orthorhombic Zr₄CN₂O (No. 65) | DFT (LDA) (remark: doubtful: it includes the strain energy of another functional's geometry) | mixing enthalpy with respect to Cmmm Zr₄C₃O and Cmmm Zr₄N₃O -30.26 meV atom⁻¹
orthorhombic Zr₄C₂NO (No. 65) | DFT (LDA) (remark: doubtful: it includes the strain energy of another functional's geometry) | mixing enthalpy with respect to Cmmm Zr₄C₃O and Cmmm Zr₄N₃O -10.99 meV atom⁻¹